Q: What does PBEsol give for Ruddlesden-Popper Sr2TiO4 (I4/mmm) (+1.5% shear strain between [001] and [110])?
A: The ΔE vs. the undeformed cell is 0.662 meV atom⁻¹ and the shearing stress (τ) is 1.046 GPa.

Q: What does PET-MAD-S 1.6 (machine-learned potential) give for B2PAs (I-42d) (uniaxial strain ε = -1.5% along [110])?
A: The ΔE vs. the undeformed cell is 2.907 meV atom⁻¹ and the axial stress under uniaxial loading (tensile positive) is -5.039 GPa.

Task: estimate the WC result for GaB2P3 (P3m1) (+1.6% biaxial strain in the (0001) plane).
Answer: ΔE vs. the undeformed cell 5.055 meV atom⁻¹ and mean biaxial stress (tension positive) 3.830 GPa

Task: estimate the PBEsol result for CdAlSbSe (R3m) ((0001) in-plane biaxial strain of -2%).
Answer: ΔE vs. the undeformed cell 7.347 meV atom⁻¹ and mean biaxial stress (tension positive) -2.109 GPa

Q: What does PBEsol give for ZnV2O6 (C2) ((100) in-plane biaxial strain of +1.5%)?
A: The ΔE vs. the undeformed cell is 2.686 meV atom⁻¹ and the mean biaxial stress (tension positive) is 2.090 GPa.

Task: estimate the PBEsol result for MgZn2S2Se (P3m1) ((0001)-plane biaxial strain: +1%, cell clamped out of plane).
Answer: ΔE vs. the undeformed cell 1.866 meV atom⁻¹ and mean biaxial stress (tension positive) 1.491 GPa

Q: What does r²SCAN-L give for Al5P3As2 (R3m) (-1.2% biaxial strain in the (0001) plane)?
A: The ΔE vs. the undeformed cell is 3.894 meV atom⁻¹ and the mean biaxial stress (tension positive) is -2.344 GPa.

Q: What does PBEsol give for VRhZn (P4/nmm) ((001) in-plane biaxial strain of -2%)?
A: The ΔE vs. the undeformed cell is 8.271 meV atom⁻¹ and the mean biaxial stress (tension positive) is -5.011 GPa.

Task: estimate the r²SCAN result for Ca3As2P (P-62m) (uniaxial strain ε = -1.5% along [0001]).
Answer: ΔE vs. the undeformed cell 1.782 meV atom⁻¹ and axial stress under uniaxial loading (tensile positive) -1.508 GPa

Task: estimate the MACE-MPA-0+D3(BJ) (machine-learned potential) result for Cd5HgSe4Te2 (P3m1) (uniaxial strain ε = +1.5% along [11-20]).
Answer: ΔE vs. the undeformed cell 0.700 meV atom⁻¹ and axial stress under uniaxial loading (tensile positive) 0.479 GPa

Q: What does Stillinger-Weber (force field) give for Cd2Hg2ZnS5 (R3m) (+0.75% biaxial strain in the (0001) plane)?
A: The ΔE vs. the undeformed cell is 1.118 meV atom⁻¹ and the mean biaxial stress (tension positive) is 0.991 GPa.

Q: What does PET-OMAD-S (machine-learned potential) give for L12 Pt3In (Pm-3m) (uniaxial strain ε = +0.75% along [111])?
A: The ΔE vs. the undeformed cell is 0.560 meV atom⁻¹ and the axial stress under uniaxial loading (tensile positive) is 1.545 GPa.